Computed values

When Cu7Al6 (R-3m) is calculated with r2SCAN+D3(BJ), the density of electronic states g(E) within roughly 0.4 eV on either side of the Fermi level is 0.267 states/eV per atom. When TaW2B6 (R-3m) is calculated with MACE-MPA-0 (machine-learned potential), the Hill-averaged shear modulus GH is 155.2 GPa, the E_Hill is 377.2 GPa, the maximum zone-centre phonon frequency ω_max of the modelled cell is 868.9 cm-1, the energy of mixing ΔE_mix (reference states: TaB₂ and WB₂, both in space group P6/mmm) is -11.10 meV per atom, the VRH Poisson's ratio is 0.215 and the aggregate compressional wave velocity VP is 5.796 km s⁻¹. We ran HSE06 on Fe₄Pd₃Ni (010) (C2/m) (thickness t = 4.1 Å) and found that its magnetic moment per atom is 1.87 μB/atom. We ran r2SCAN on HfNb₂MoB₄ (C2/m) and found that its density of electronic states g(E) within roughly 0.4 eV on either side of the Fermi level is 0.244 states/eV per atom. When a neutral Ba self-interstitial (Baᵢ) in Ba₂Sr₇ (P3̄m1) (supercell size: 36 atoms) is calculated with PBEsol, the density of electronic states g(E) within roughly 0.4 eV on either side of the Fermi level is 1.364 states/eV per atom. We ran r2SCAN on Mg replacing Ag (Mg_{Ag}) (site 1 of 2) in Pt₃Ag₄ (R3) (1/16 substitution) and found that its cell length a is 7.514 Å, its lattice constant c is 6.979 Å, its average distance from the impurity site to the 12 nearest atoms is 2.836 Å and its change in average atomic volume is -0.101 %. When a (110) film of ThSe (about 10 Å thick, with La for the outermost Th) is calculated with HSE06, the density of electronic states g(E) within roughly 0.2 eV on either side of the Fermi level is 0.457 states/eV per atom. We ran HSE06 on La₆CO₅ (010) (C2/m) (thickness t = 10.9 Å) and found that its calculated Eg is 0.00 eV. We ran r2SCAN on a film with its surfaces parallel to the (101̄0) planes of Sc₃Ga (ca. 11 Å thick, outermost scandium exchanged for iron) and found that its magnetic moment per atom is 0.77 μB/atom. We ran EV93 on an atomically thin sheet of BeTlSbCl₆ (P3) (2 ML) and found that its hole conductivity effective mass (directional harmonic mean) is 5.329 m0. When the (110) surface of PdNiCu4 (P4/mmm) (9.4 Å film) is calculated with HSE06 (remark: doubtful), the density of electronic states g(E) within roughly 0.2 eV on either side of the Fermi level is 0.243 states/eV per atom. We ran HISS on CoOsF₆ (112̄0) (R3̄) (thickness t = 5.2 Å) and found that its electron affinity (EA) is 5.65 eV.